First-principles data

According to PBEsol ΔSCF on r2SCAN+rVV10 geometries, a C atom (in C6H10; bonded to 2 C, and to Si of the surface) of reacted 3-hexyne (inserted into a surface Si-N bond) on a-Si3N4 with 4.3 NH2/nm² and 4.3 NH/nm² (adsorption density 0.86 nm⁻²) (remark: not checked against measurements; one small patch, and a learned potential made the glass; the surface is metastable, as it has a lower form; other products may be lower) has a core-level C 1s binding-energy shift (relative to C bonded to 2 C in gaseous hexyne) of -2.77 eV.